DFT results

## hexagonal La2O3 in P-3m1, trigonal, Y_La-Y_La, in its lowest form at each charge
DD-r2SCAN results
remark: not checked against measurements
lowest principal value of the elastic dipole (positive if it expands the crystal) (charge 0): -13.4 eV
middle principal value of the elastic dipole (positive if it expands the crystal) (charge 0): -13.4 eV
highest principal value of the elastic dipole (positive if it expands the crystal) (charge 0): -9.2 eV

## c-Si, Na_i-Au_Si, in its lowest form at each charge
DFT-r2SCAN results
remark: the spin is unsure
lowest principal value of the elastic dipole (positive if it expands the crystal) (charge 0): 0.7 eV
middle principal value of the elastic dipole (positive if it expands the crystal) (charge 0): 13.9 eV
highest principal value of the elastic dipole (positive if it expands the crystal) (charge 0): 14.9 eV

## monoclinic ZrO2 in P21/c, monoclinic, Sc_Zr-Nb_Zr, in its lowest form at each charge
DFT-r2SCAN results
remark: the pair may not be bound; the supercell may bias an open shell's anisotropy; not checked against measurements
lowest principal value of the elastic dipole (positive if it expands the crystal) (charge -2, Fermi level at the valence band top): -2.5 eV
middle principal value of the elastic dipole (positive if it expands the crystal) (charge -2, Fermi level at the valence band top): -1.1 eV
highest principal value of the elastic dipole (positive if it expands the crystal) (charge -2, Fermi level at the valence band top): 7.6 eV

## β-Ga2O3, Fe_Ga-Ca_Ga, in its lowest form at each charge
DD-r2SCAN results
remark: the supercell may bias an open shell's anisotropy; not checked against measurements
lowest principal value of the elastic dipole (positive if it expands the crystal) (charge 0): 10.0 eV
middle principal value of the elastic dipole (positive if it expands the crystal) (charge 0): 14.9 eV
highest principal value of the elastic dipole (positive if it expands the crystal) (charge 0): 15.5 eV

## θ-Al2O3 in C2/m, interstitial Au, in the lowest form on its migration path
DFT-r2SCAN results
remark: a rival form or path lies close; not checked against measurements
lowest principal value of the elastic dipole (positive if it expands the crystal) (charge +1, Fermi level at the valence band top): 18.2 eV
middle principal value of the elastic dipole (positive if it expands the crystal) (charge +1, Fermi level at the valence band top): 25.5 eV
highest principal value of the elastic dipole (positive if it expands the crystal) (charge +1, Fermi level at the valence band top): 32.3 eV

## 4H-SiC in P63mc, Be on Si's site next to N on C's site, in its lowest form at each charge
DFT-HSE06 results
remark: not checked against measurements
lowest principal value of the elastic dipole (positive if it expands the crystal) (charge -1, Fermi level at the valence band top): -7.6 eV
middle principal value of the elastic dipole (positive if it expands the crystal) (charge -1, Fermi level at the valence band top): -7.6 eV
highest principal value of the elastic dipole (positive if it expands the crystal) (charge -1, Fermi level at the valence band top): -1.3 eV

## wurtzite GaN in P63mc, hexagonal, point defect Fe_i, in the lowest form on its migration path
DFT-HSE06 results
remark: a rival form or path lies close; the supercell may bias an open shell's anisotropy; not checked against measurements
lowest principal value of the elastic dipole (positive if it expands the crystal) (charge +1, Fermi level at the valence band top): 17.0 eV
middle principal value of the elastic dipole (positive if it expands the crystal) (charge +1, Fermi level at the valence band top): 18.6 eV
highest principal value of the elastic dipole (positive if it expands the crystal) (charge +1, Fermi level at the valence band top): 21.0 eV

## polar orthorhombic HfO2 in Pca21, orthorhombic, Ti_Hf-Si_Hf, in its lowest form at each charge
DFT-r2SCAN results
remark: not checked against measurements
lowest principal value of the elastic dipole (positive if it expands the crystal) (charge 0): -18.4 eV
middle principal value of the elastic dipole (positive if it expands the crystal) (charge 0): -11.7 eV
highest principal value of the elastic dipole (positive if it expands the crystal) (charge 0): 8.0 eV

## rutile GeO2, N_O-As_Ge, in its lowest form at each charge
DFT-r2SCAN results
remark: not checked against measurements
lowest principal value of the elastic dipole (positive if it expands the crystal) (charge 0): 0.6 eV
middle principal value of the elastic dipole (positive if it expands the crystal) (charge 0): 1.0 eV
highest principal value of the elastic dipole (positive if it expands the crystal) (charge 0): 2.0 eV